First-principles data

Sr2Pd6As in Fm-3m, no. 225 by DFT (r2SCAN) => volumetric mass density 8.53 g/cc, decomposition energy ΔE_d (compound minus competing phases) 7 meV per atom, E_coh per atom 4.11 eV/atom, density of states at the Fermi level 0.68 per eV per atom
Nb2B in I4/mcm, no. 140 by r²SCAN+rVV10 => elongation of the Wulff shape 1, degree of flatness of the equilibrium particle shape 1.05, percentage of total facet area from the dominant form in the equilibrium morphology 39 %, area-averaged γ of the equilibrium crystal shape (ECS) 3.19 J/m2, nanoparticle formation energy (size 5 nm) -0.179 eV/atom, degree of sphericity of the equilibrium crystal habit 0.98
(110) chalcopyrite CdSiAs2 surface by DFT (r2SCAN) => surface energy σ 0.62 J/m2
La2MgTe4 in I-42d, no. 122 by G0W0 from r²SCAN (with r²SCAN's spin-orbit coupling added) => calculated E_g^dir (G0W0+SOC) 1.63 eV, calculated difference between the direct and fundamental band gaps (G0W0+SOC) 0.00 eV
Tl2TiO3 in Pnma, no. 62 by derived from HSE06, and from the study of self-trapping (r²SCAN, with the carrier's self-interaction removed), with any spin-orbit correction => calculated band gap (including any spin-orbit correction) minus the self-trapped hole level depth 1.92 eV
Ba3Ge5 in Cmcm, no. 63, compare: mixture by RPBE against the same mixture relaxed again => RPBE formation energy with respect to the mixture of competing phases 11 meV per atom
pyrite-type CdSe2 in Pa-3, neutral Cd vacancy, Cd-rich by r²SCAN+rVV10 => ΔE_f 2.00 eV
TiV3C2As2 in P3m1, no. 156 by DFT (r2SCAN) => volumetric mass density 6.42 g/cc, decomposition energy ΔE_d (compound minus competing phases) 0 meV per atom, E_coh per atom 5.69 eV/atom, density of states at the Fermi level 0.32 per eV per atom